{"compound": "TmCo6Si4", "space_group": "P-6m2", "method": "r2SCAN", "remark": "4f moments left out; the magnetic order is undecided", "magnetization M [μB per atom]": 0.00}